Computed values

crystal; system; method; remark; result
α-cristobalite SiO2(101) with 4.9 single silanols per nm²; "band of the bend of OH bonded to Si (mixed with the Si-O stretch of OH bonded to Si; the higher in wavenumber of 2 such; one mode per cell) at the reacting site after the step O-H* + SiH2I2 → O-SiH2I* + HI, 1.6 nm² cell"; r2SCAN+rVV10; "such values missed their lab check in r2SCAN+rVV10; the product may have lower forms"; harmonic vibrational frequency 907 cm⁻¹
non-crystalline InGaZnO₄; O atom (bonded to 2 In, 1 Ga and 1 Zn at 1.85 to 2.49 Å), defect-free, melt-quenched sample 1; LAK on r2SCAN geometries; "such values missed their lab check; a learned potential made the glass"; C_Q(¹⁷O) 3.11 MHz
monoclinic HfO₂; substitutional Cu impurity at the Hf site (Cu_Hf), overall spin moment 1 μB when the defect charge is 0, 2 μB when it is -1, metastable arrangement when it is 0; DD-r2SCAN; "the same atoms are lower as another defect; may be a broken-symmetry spin state; the spin is unsure; from an extrapolated curve; such values missed their lab check"; "lattice relaxation energy in charge state 0, starting from the relaxed structure of charge state -1 1.12 eV; Huang-Rhys parameter for charge state 0, from the relaxed geometry of charge state -1 33"